HSE06 hybrid DFT predicts that the (100) face of Mg2Cd3Te5 in Imm2, #44 (4.6 Å film) has an average nearest-neighbor distance of 2.740 Å, a film thickness (nucleus to nucleus) of 2.797 Å and a shortest interatomic distance of 2.723 Å.

HSE06 hybrid DFT gives Ga2AlAsTe2S in Cm, #8 (remark: doubtful: it includes the strain energy of another functional's geometry) an E_mix (ref. Ga2AlAsTe3 and Ga2AlAsS3, both Cm) of -15.64 meV/atom.

r2SCAN meta-GGA gives a neutral Cu interstitial in Ba8RhAu2Cu in P2/m (24-atom cell) a largest displacement of a host atom of 0.554 Å.

DFT (PBEsol) predicts that the (100) surface of Y5Bi4Se in I4/m (4.8 Å film) has a vacuum work function of 3.8 eV.